Within r²SCAN, Bi substituting for Cu at the Σ5 (310)[001] symmetric tilt grain boundary in fcc Cu (one Bi atom per 0.20 nm² of boundary, pulled along its normal at 0 K with the lateral lattice held, 40-site bicrystal 3.6 Å across at its narrowest with boundaries 12 Å apart, strain counted from the clean bicrystal's length) is found to have a distance between the Cu-Cu neighbours that the load stretches most (at 0% strain) of 2.56 Å and a radius of the largest cavity at a strain of 0%, from its centre to the nearest nucleus of 2.0 Å.